Relaxed structures from a DFT study of the reaction N-H* + AlH3(NMe3) → N-AlH2(NMe3)* + H2 (first ligand exchange) on β-Si3N4(0001) with 6.0 NH2 and 6.0 NH per nm²

They can include metastable forms, forms that only their symmetry keeps from distorting, and reference structures, such as a clean host or a free molecule. Many lattices were held, and may come from another functional. Learned potentials proposed many of the starting structures, and made any amorphous part.

A slab (1 Al, 3 C, 55 H, 70 N and 45 Si atoms), relaxed in r2SCAN+rVV10 with the first 60 atoms held:
174
Lattice="13.1581 0 0 -6.5791 11.3953 0 0 0 27.5" pbc="T T F"
H 10.907 0.976 6
H 6.859 1.361 6
H 1.971 1.461 6
H 4.328 4.775 6
H 0.28 5.159 6
H 8.55 5.26 6
H -2.251 8.573 6
H 6.859 8.958 6
H 1.971 9.058 6
H 4.546 1.866 6.36
H -0.657 2.727 6.36
H 9.269 3.005 6.359
H -2.033 5.664 6.36
H 5.922 6.525 6.36
H 2.689 6.803 6.359
H 4.546 9.463 6.36
H -0.657 10.323 6.36
H -3.89 10.602 6.359
N 8.772 0 7.197
Si 10.487 0.212 7.197
Si 7.731 1.379 7.197
Si 1.52 2.207 7.197
N -0.203 2.392 7.197
N 4.609 2.426 7.197
N 8.752 2.779 7.197
N 2.193 3.798 7.197
Si 3.908 4.011 7.197
Si 1.152 5.177 7.197
Si 8.099 6.006 7.197
N -1.97 6.225 7.197
N 6.376 6.191 7.197
N 2.173 6.577 7.197
N -4.386 7.597 7.197
Si -2.672 7.809 7.197
Si 7.731 8.975 7.197
Si 1.52 9.804 7.197
N -0.203 9.989 7.197
N 4.609 10.023 7.197
N -4.406 10.375 7.197
N 4.386 0 8.649
N 10.985 1.02 8.649
N 1.97 1.372 8.649
N 6.783 1.406 8.649
Si 5.059 1.591 8.649
Si -1.152 2.42 8.649
Si 9.251 3.586 8.649
N -2.193 3.799 8.649
N 4.406 4.818 8.649
N 0.203 5.205 8.649
N 8.549 5.171 8.649
Si -1.52 5.389 8.649
Si 5.427 6.218 8.649
Si 2.672 7.384 8.649
N 4.386 7.597 8.649
N -2.173 8.617 8.649
N 1.97 8.969 8.649
N 6.782 9.003 8.649
Si 5.059 9.188 8.649
Si -1.152 10.017 8.649
Si -3.908 11.183 8.649
N 8.772 -0.001 10.129
Si 10.492 0.2 10.102
Si 7.739 1.389 10.102
Si 1.505 2.207 10.101
N -0.218 2.392 10.094
N 4.617 2.414 10.094
N 8.761 2.792 10.094
N 2.194 3.798 10.134
Si 3.915 3.998 10.101
Si 1.16 5.189 10.1
Si 8.086 6.006 10.102
N -1.962 6.211 10.095
N 6.361 6.19 10.094
N 2.183 6.589 10.093
N -4.386 7.597 10.133
Si -2.664 7.798 10.102
Si 7.738 8.987 10.1
Si 1.506 9.803 10.104
N -0.219 9.99 10.091
N 4.618 10.009 10.095
N -4.4 10.389 10.093
N 4.385 0.002 11.639
N 10.995 0.998 11.555
N 1.95 1.374 11.555
N 6.796 1.425 11.555
Si 5.079 1.586 11.554
Si -1.163 2.405 11.555
Si 9.247 3.599 11.557
N -2.192 3.797 11.647
N 4.415 4.799 11.558
N 0.217 5.217 11.555
N 8.532 5.173 11.556
Si -1.504 5.384 11.555
Si 5.418 6.208 11.555
Si 2.665 7.403 11.553
N -2.167 8.601 11.554
N 1.947 8.97 11.558
N 6.794 9.019 11.556
Si 5.073 9.184 11.557
Si -1.162 10.008 11.552
Si -3.909 11.199 11.552
N 4.386 7.596 11.652
N -0.158 2.418 12.937
N 4.563 2.445 12.94
N 8.756 2.725 12.939
N 6.426 6.228 12.937
N -2.012 6.25 12.938
N 2.189 6.503 12.931
N -0.161 10.029 12.926
N 4.556 10.044 12.942
N -4.393 10.321 12.936
Si 10.474 0.229 13.021
Si 7.726 1.36 13.019
Si 1.535 2.202 13.018
Si 3.899 4.016 13.013
Si 1.145 5.15 13.014
Si 8.122 6.009 13.018
Si -2.671 7.825 13.02
Si 7.735 8.961 13.009
Si 1.532 9.804 13.035
N 8.773 0 13.163
N 2.195 3.79 13.188
N -4.379 7.598 13.18
H 4.138 1.809 13.617
H 9.518 2.665 13.617
H -0.505 3.089 13.623
H -2.429 5.619 13.623
H 2.965 6.43 13.59
H 6.1 6.925 13.609
H 4.102 9.415 13.606
H -3.625 10.262 13.607
H -0.507 10.691 13.621
H 1.733 7.98 14.312
N 10.905 1.124 14.431
N 6.738 1.287 14.435
N 2.099 1.368 14.423
N 4.355 4.92 14.427
N 0.146 5.09 14.422
N 8.676 5.175 14.425
N -2.235 8.725 14.427
N 6.73 8.909 14.421
N 1.998 8.958 14.445
H 1.803 0.408 14.541
H 8.384 4.213 14.542
H 5.347 5.123 14.492
H 6.066 9.672 14.5
H 11.884 1.325 14.577
H 6.062 2.026 14.572
H -0.519 5.836 14.572
H -1.256 8.937 14.576
H 10.458 0.773 15.272
H 7.252 1.088 15.285
H 2.016 1.892 15.285
H 4.028 4.479 15.28
H 0.616 4.82 15.275
H 8.59 5.7 15.286
H -2.67 8.405 15.283
H 7.262 8.797 15.277
H 4.358 7.873 15.517
H 2.438 6.551 15.928
Al 1.899 9.548 16.158
H 2.688 10.909 16.501
C 4.406 8.154 16.568
H 4.835 9.153 16.651
C 2.429 6.834 16.982
H 0.526 9.334 16.975
H 5.037 7.435 17.106
N 3.041 8.169 17.135
H 1.399 6.869 17.344
H 2.997 6.09 17.554
C 3.088 8.535 18.563
H 3.54 9.523 18.663
H 2.072 8.566 18.957
H 3.68 7.802 19.125
